{"compound": "Ac4AuS7", "space_group": "C2/m", "method": "r2SCAN+rVV10", "dNN(Au–S) [Å]": 2.37, "dNN(Ac–S) [Å]": 2.82}
{"compound": "SbSc4Se2", "space_group": "Cmcm, no. 63", "method": "r²SCAN", "dNN(Sc–Se) [Å]": 2.59, "dNN(Sc–Sb) [Å]": 2.89}
{"compound": "Ag2CoF6Mg", "space_group": "P2_1/c, no. 14", "method": "r2SCAN+U", "dNN(Mg–F) [Å]": 1.98, "dNN(Co–F) [Å]": 2.04, "dNN(Ag–F) [Å]": 2.39}
{"compound": "Ag2Br8Sr3", "space_group": "C2/m, no. 12", "method": "r2SCAN+rVV10", "dNN(Ag–Br) [Å]": 2.66, "dNN(Sr–Br) [Å]": 3.03}
{"compound": "Al2La3Mg4", "space_group": "C2/m, no. 12", "method": "r²SCAN", "dNN(Mg–Al) [Å]": 2.81, "first-neighbor distance r(Mg–Mg) [Å]": 2.94, "dNN(La–Al) [Å]": 3.18}
{"compound": "K4SbBr", "space_group": "C2/c", "method": "r2SCAN+rVV10", "dNN(K–Br) [Å]": 3.28, "dNN(K–Sb) [Å]": 3.48}
{"compound": "RuGe", "space_group": "Pnma", "method": "r²SCAN", "dNN(Ru–Ge) [Å]": 2.50}
{"compound": "Sn3Se2S2", "space_group": "C2/m", "method": "r2SCAN+rVV10", "dNN(Sn–S) [Å]": 2.65, "dNN(Sn–Se) [Å]": 2.70}
{"compound": "Ni5Y2Zn5", "space_group": "Pmmm, no. 47", "method": "r²SCAN", "dNN(Ni–Zn) [Å]": 2.43, "first-neighbor distance r(Zn–Zn) [Å]": 2.50, "dNN(Y–Zn) [Å]": 2.86}
{"compound": "La2MgPd4Sn3", "space_group": "P-4m2", "method": "r²SCAN", "dNN(Pd–Sn) [Å]": 2.61, "dNN(Mg–Pd) [Å]": 2.67, "dNN(La–Pd) [Å]": 3.43}
{"compound": "B2 CdHo", "method": "r²SCAN", "dNN(Ho–Cd) [Å]": 3.21}
{"compound": "Ca2EuIrO6", "space_group": "R-3, no. 148", "method": "r²SCAN", "dNN(Ir–O) [Å]": 1.96, "dNN(Eu–O) [Å]": 2.30, "dNN(Ca–O) [Å]": 2.33}
{"compound": "GaLa2P", "space_group": "Cmcm, no. 63", "method": "r2SCAN+rVV10", "first-neighbor distance r(Ga–Ga) [Å]": 2.61, "dNN(La–P) [Å]": 2.95}
{"compound": "Ce6S14Si2Ti", "space_group": "P3, no. 143", "method": "r²SCAN", "dNN(Si–S) [Å]": 2.10, "dNN(Ti–S) [Å]": 2.56, "dNN(Ce–S) [Å]": 2.83}
{"compound": "AuNPtSr2", "space_group": "P4/mmm, no. 123", "method": "r²SCAN", "dNN(Pt–N) [Å]": 1.92, "dNN(Sr–N) [Å]": 2.69, "dNN(Sr–Au) [Å]": 3.31}
{"compound": "Na2Co(AsO4)(CO3)", "space_group": "P21/m", "method": "r2SCAN+U", "dNN(C–O) [Å]": 1.23, "dNN(As–O) [Å]": 1.68, "dNN(Co–O) [Å]": 1.91, "dNN(Na–O) [Å]": 2.26}
{"compound": "AuIr2La2", "space_group": "Immm, no. 71", "method": "r²SCAN", "first-neighbor distance r(Ir–Ir) [Å]": 2.62, "dNN(Ir–Au) [Å]": 2.81, "dNN(La–Ir) [Å]": 2.95}
{"compound": "GeRhY", "space_group": "Cmcm, no. 63", "method": "r²SCAN", "dNN(Rh–Ge) [Å]": 2.57, "dNN(Y–Ge) [Å]": 2.93}
{"compound": "GeRhSi2Sr", "space_group": "I4mm, no. 107", "method": "r²SCAN", "dNN(Rh–Si) [Å]": 2.38, "dNN(Rh–Ge) [Å]": 2.51, "dNN(Sr–Ge) [Å]": 3.17}
{"compound": "InSeY2", "space_group": "R-3m, no. 166", "method": "r2SCAN+rVV10", "dNN(Y–Se) [Å]": 2.88, "dNN(Y–In) [Å]": 3.12}
{"compound": "BaO8P2Pa", "space_group": "C2/c, no. 15", "method": "r²SCAN", "dNN(P–O) [Å]": 1.54, "dNN(Pa–O) [Å]": 2.32, "dNN(Ba–O) [Å]": 2.78}
{"compound": "NbRh6Ga5", "space_group": "Immm", "method": "r²SCAN", "dNN(Rh–Ga) [Å]": 2.60, "dNN(Nb–Rh) [Å]": 2.65}
{"compound": "KNa2At3", "space_group": "I4/mmm", "method": "r2SCAN+rVV10", "dNN(Na–At) [Å]": 3.26, "dNN(K–At) [Å]": 3.42}
{"compound": "CsPt(SO4)2", "space_group": "P-1", "method": "r²SCAN", "dNN(S–O) [Å]": 1.44, "dNN(Pt–O) [Å]": 1.96, "dNN(Cs–O) [Å]": 3.15}
{"compound": "Ag2Ca6Ni", "space_group": "P2_1/c, no. 14", "method": "r²SCAN", "dNN(Ca–Ni) [Å]": 2.73, "dNN(Ca–Ag) [Å]": 3.08}
{"compound": "F4FrMo", "space_group": "P4/mbm, no. 127", "method": "r2SCAN+U", "dNN(Mo–F) [Å]": 2.03, "dNN(Fr–F) [Å]": 3.19}
{"compound": "BaIO6Tb", "space_group": "P312, no. 149", "method": "r²SCAN", "dNN(I–O) [Å]": 1.89, "dNN(Tb–O) [Å]": 2.28, "dNN(Ba–O) [Å]": 2.72}
{"compound": "CuIrMg3RhY3", "space_group": "P-6, no. 174", "method": "r²SCAN", "dNN(Mg–Cu) [Å]": 2.68, "dNN(Mg–Ir) [Å]": 2.83, "dNN(Mg–Rh) [Å]": 2.83, "dNN(Y–Ir) [Å]": 2.96}
{"compound": "I6MnNa2Rb", "space_group": "P1, no. 1", "method": "r2SCAN+U+rVV10", "dNN(Mn–I) [Å]": 2.73, "dNN(Na–I) [Å]": 3.02, "dNN(Rb–I) [Å]": 3.61}
{"compound": "BaSnSr", "space_group": "Pnma, no. 62", "method": "r²SCAN", "dNN(Sr–Sn) [Å]": 3.39, "dNN(Ba–Sn) [Å]": 3.62}
{"compound": "In3Mg2Sr2", "space_group": "Cmcm, no. 63", "method": "r²SCAN", "first-neighbor distance r(In–In) [Å]": 2.81, "dNN(Mg–In) [Å]": 2.97, "dNN(Sr–In) [Å]": 3.46}
{"compound": "BiSe5Y5", "space_group": "C2/m, no. 12", "method": "r2SCAN+rVV10", "dNN(Y–Se) [Å]": 2.84, "dNN(Y–Bi) [Å]": 2.93}